crystal, case, theory, remark, "intrinsic coercive field for forward switching, from the steepest slope of the energy path [MV/cm]", intrinsic E_c from the steepest slope of the path (backward) [MV/cm]
"vacancy-compensated Ca-doped Pca2₁ HfO2, Ca on 6.25% of cation sites and vacancies on 3.12% of O sites", "(001) film at 0% biaxial strain, one quasi-random Hf30Ca2O62 cell, uniform polarization reversal through the tetragonal structure", r2SCAN, the same calculation in r2SCAN+rVV10 missed its lab check; the tetragonal structure is distorted; real films switch at far lower fields, 16.1, 9.8
polar orthorhombic (Pca21) Hf0.5Zr0.5O2 with Sc on 12.5% of the cation sites and W on 6.25% of the cation sites, "stress-free, one quasi-random Hf13Zr13Sc4W2O64 cell, uniform polarization reversal with the polar and spacer layers swapping roles", r2SCAN, the same calculation in r2SCAN+rVV10 missed its lab check; another path to the same state is lower; real films switch at far lower fields, 10.3, 12.4
polar Pca2₁ HfO2 with cation-site Gd and anion-site F fractions of 6.25% and 3.12% respectively, "stress-free, one quasi-random Hf30Gd2O62F2 cell, uniform polarization reversal through the tetragonal structure", PBEsol, the same calculation in r2SCAN+rVV10 missed its lab check; the tetragonal structure is distorted; real films switch at far lower fields, 16.7, 16.0
"Mg,Ta-codoped polar orthorhombic HfO2 (Pca2₁) with 6.25% Mg and 12.5% Ta on the cation sites", "stress-free, one quasi-random Hf26Ta4Mg2O64 cell, uniform polarization reversal with the polar and spacer layers swapping roles", r2SCAN, the same calculation in r2SCAN+rVV10 missed its lab check; real films switch at far lower fields, 12.8, 21.2